Simulation summary

1. pristine copper (111) substrate, surface Cu atom (bonded to H and 9 Cu; level with the adsorbate-free surface's top heavy atom; one of 2 alike) beside reacted AlH3(NEtMe2) (split into C4H13AlN (on Cu) and H (on Cu)), coverage 1.14 × 10¹⁴ cm⁻²: RPBE ΔSCF on r2SCAN+rVV10 geometries (remark: its lab check passed, but had no case like this; other products may be lower) Fermi-referenced Cu 2p3/2 XPS binding energy calibrated to a single measured peak 932.71 eV, Cu 2p3/2 chemical shift referenced to the substrate's own Cu 2p3/2 line -0.10 eV